First-principles data

* an isolated pair of neutral Pd and Pb atoms, lowest electronic state found, spin-unrestricted: scalar-relativistic LDA (remark: unlike r2SCAN's) net number of unpaired electrons at 0.6 Å 2, net number of unpaired electrons at 1.6 Å 0.00